Calculated properties

PBE+D3(BJ) run on In₈Te₂Se₅S, two-dimensional (2D) nanosheet finished: ionization potential (IP) = 5.81 eV
r2SCAN meta-GGA run on Nb₃Cr₃Ga₂ (space group Pmm2) (remark: doubtful) finished: net magnetization = 0.04 μB per atom
AM05 run on MgZn7O8 (space group Amm2) finished: me* = 0.18 m0
DFT (PBE) run on ErFe₆Co₆B₆ (space group R3̄m) finished: unit-cell edge length a = 9.402 Å, cell parameter along the c axis = 7.395 Å